Ba₂Sr₂P₂O (space group I4/mmm, no. 139), (100) surface, t_film = 12.1 Å by SevenNet-l3i5 (machine-learned potential) => surface energy 0.57 J/m²
HfAlC₂ (space group P4/mmm, no. 123) by r2SCAN+SOC => density of states within about 0.4 eV of the Fermi level 0.509 states/eV per atom
Rh₄Pt₅Zn (space group P4/mmm, no. 123), (110) surface, t_film = 3.9 Å by r2SCAN+SOC => density of states within about 0.2 eV of the Fermi level 1.566 states/eV per atom
Cu₉ZnGa₂ (space group P4/mmm, no. 123), neutral Cu-site vacancy (site 1 of 4), calculated in a cell of 48 atoms by r2SCAN => mean outward shift of the defect site's first shell of neighbours -0.024 Å, largest shift of a host atom 0.072 Å
SrAg₃Ga₂ (space group P6/mmm, no. 191), neutral native Sr interstitial, calculated in a cell of 36 atoms by TM => density of states within about 0.4 eV of the Fermi level 0.443 states/eV per atom
Co₇Ni₂ (space group P-31m, no. 162), neutral Co-site vacancy (next to 6 Co and 6 Ni), Ni-rich case, periodic cell with 27 atoms by PBEsol => formation energy 2.03 eV
PdAu₆ (space group P4/mmm, no. 123) by r2SCAN => density of states within about 0.4 eV of the Fermi level 0.260 states/eV per atom
Al₃GaTe₁₀ (space group Cm, no. 8) by rev-vdW-DF2 => energy of mixing from Ga2Te5 and Al2Te5 in the Cmc21 structure -0.332 meV/atom
Co₄CuNi₃P₄ (space group I-42m, no. 121) by PET-OMat-S (machine-learned potential) => volume 11.0 Å³ per atom
Mo4SSe3Te4 (space group P1), neutral Se-on-Mo antisite (next to 2 S, 2 Se and 2 Te), 24-atom cell by r2SCAN+rVV10 => mean outward shift of the defect site's first shell of neighbours 0.127 Å, largest shift of a host atom 0.289 Å
barium sulfate (space group Pnma, no. 62), (001) surface, t_film = 3.6 Å by PBEsol => theoretical smallest direct gap 4.570 eV
Ni₃Au₂CuSn₆ (space group P-31m, no. 162), neutral Ni-on-Au antisite, calculated in a cell of 36 atoms by PBEsol => density of states within about 0.4 eV of the Fermi level 0.435 states/eV per atom
2H-YCuO₂, Ni on the Cu site, 1/8 substitution by vdW-DF-cx => net spin moment of the cell 1 μB, largest spin moment on one atom 0.858 μB
La2Ir2RuNi (space group C2/m) by r2SCAN (remark: doubtful: the average over energy may be far from the value at the Fermi level itself, and can even change the other way) => density of states within about 0.4 eV of the Fermi level 0.787 states/eV per atom
Zr₂MoAu (space group P4/mmm, no. 123) by PBEsol (remark: without LO-TO splitting) => highest zone-center phonon 228 cm⁻¹
hcp erbium by PBEsol => lattice constant a 3.522 Å, lattice constant c 5.705 Å, density 9.061 g/cm³, mean distance to the nearest neighbour 3.503 Å, shortest distance between two atoms 3.503 Å; vs measured: a = 3.546, c = 5.603 Å (hcp, 298 K), density 9066 kg/m³ (298 K)
BaPt4In (space group F-43m), neutral He interstitial, 24-atom cell by PBEsol => largest shift of a host atom 0.632 Å
Ge₄SSe₃, Te on the Se site (site 1 of 2) in a sheet, Te doping level: 8.33% by HSE06 => theoretical widest gap near the Fermi level 1.495 eV, theoretical gap between filled and empty levels 1.495 eV
tetratantalum hafnium pentacarbide (space group I4/mmm, no. 139) by r2SCAN => volume 11.4 Å³ per atom
Mn₂CoSb (space group F-43m, no. 216), (110) surface, t_film = 6.3 Å by SCAN+rVV10 (remark: doubtful: it includes the strain energy of another functional's geometry) => surface energy 1.43 J/m²
HfSn₄SSe₉ (space group Cm, no. 8) by r2SCAN+D3(BJ) => volume 25.9 Å³ per atom
Co3AgCu3 (space group P63mc) by PBEsol+DMFT => largest lasting moment of a d shell in the paramagnet 1.164 μB, largest instantaneous moment of a d shell 1.719 μB
Sc2In2S (space group R-3m), (11-20) surface, 8.7 Å film by PET-MAD-S 1.6 (machine-learned potential) => surface energy 0.92 J/m²
rubidium orthosilicate (space group P-1, no. 2) by PBEsol => volume 19.8 Å³ per atom